Simulation summary

[HSE06 (partly with r2SCAN force constants) + T-matrix] 4H-SiC, substitutional Rh on the C site, 4H polytype, quasi-cubic (k) C site, charge -1, Rh relaxed off the site (remark: not checked against measurements; the defect's scattering is probably a little low; a charged defect's resonance can depend on the cell's size; from a small supercell, whose images affect the defect strongly): minimum resonant phonon-scattering frequency, sharp or broad, from the phase shifts δ(ω) = 4.5 THz